{"compound": "Sc2InGa2N5", "space_group": "Imm2", "method": "GGA-PBEsol", "D_calc [g/cm^3]": 6.372, "mean nearest-neighbor separation [angstrom]": 2.155, "lattice parameter a [angstrom]": 3.121, "unit-cell parameter b [angstrom]": 4.477, "lattice constant c [angstrom]": 15.45, "average distance d_avg from Ga to the 6 nearest atoms [angstrom]": 2.170}
{"compound": "tetragonal ordered BiTa₁.₅Nb₀.₅Ge₂Sb", "space_group": "I4mm, tetragonal", "method": "GGA-PBEsol", "D_calc [g/cm^3]": 11.39, "mean nearest-neighbor separation [angstrom]": 2.758, "lattice parameter a [angstrom]": 5.301, "lattice constant c [angstrom]": 16.47, "average distance d_avg from Nb to the 9 nearest atoms [angstrom]": 2.850, "average distance d_avg from Ta to the 9 nearest atoms [angstrom]": 2.843}
{"compound": "orthorhombic AlZn", "space_group": "Pmma, orthorhombic", "method": "GGA-PBEsol", "D_calc [g/cm^3]": 4.959, "mean nearest-neighbor separation [angstrom]": 2.746, "average distance d_avg from Al to the 12 nearest atoms [angstrom]": 2.798, "average distance d_avg from Zn to the 12 nearest atoms [angstrom]": 2.796}
{"compound": "monoclinic ordered Zr₀.₅Ti₀.₅S₂", "space_group": "Pc, monoclinic", "method": "GGA-PBE", "D_calc [g/cm^3]": 3.908, "mean nearest-neighbor separation [angstrom]": 2.456, "lattice parameter a [angstrom]": 6.006, "unit-cell parameter b [angstrom]": 6.275, "lattice constant c [angstrom]": 6.030, "angle β between the conventional lattice vectors a and c [degrees]": 91.23}